Simulation summary

Q: What does r2SCAN fit to orders give for orthorhombic perovskite ScCrO$_{3}$ (transition: Néel)?
A: The T_N^MF (total-energy mapping) is 94 K, the paramagnetic Curie temperature θ$_{p}$ by total-energy mapping of magnetic orders is -82 K, the width of the magnon spectrum from mapping the energies of magnetic orders onto a spin model is 18 meV and the magnon speed from a fit to the energies of magnetic configurations is 5.7 km s⁻¹.

Q: What does r2SCAN+U fit to orders give for double perovskite Ca$_{2}$CoTeO$_{6}$ (transition: Néel)?
A: The T_N^MF (total-energy mapping) is 19 K, the paramagnetic Curie temperature θ$_{p}$ by total-energy mapping of magnetic orders is -36 K, the width of the magnon spectrum from mapping the energies of magnetic orders onto a spin model is 5 meV and the magnon speed from a fit to the energies of magnetic configurations is 3.0 km s⁻¹.